Calculated properties

The (110) surface of MgS (F-43m) was studied in band alignment in G0W0 (on r2SCAN's bands), where its E_vac − E_VBM (G0W0, lowest-energy surface) equals 8.17 eV and its E_vac − E_CBM (G_0W_0) equals 2.58 eV.
the Li-Mg-Ga compound LiMg5Ga3 (P63/mcm) was studied in DFT-r2SCAN, where its bulk modulus equals 47 GPa.
Within DFT-PBEsol, yttrium germanide (Y2Ge) (P-62m) (remark: the magnetic order is undecided) is found to have a net magnetic moment μ of 0.00 μB/atom.
Na3Fe5O9 (C2/c) was studied in r2SCAN+U, where its enthalpy of formation equals -1.76 eV/atom.
Within r2SCANh, calcium hafnium titanium oxide (Ca8HfTi15O40) (Cm) is found to have a mean atomic volume of 12.8 Å3/atom.
zirconium nitride (Zr5N4) (I4/m) was studied in DFT-r2SCAN, where its bulk modulus equals 220 GPa.
Within DFT-r2SCAN, the (001) surface of Ba3Ni2O7 (I4/mmm) is found to have a vacuum work function of 3.03 eV.
the Ti-Sn compound Ti5Sn3 (P63/mcm) was studied in r2SCAN+rVV10, where its bulk modulus equals 118 GPa.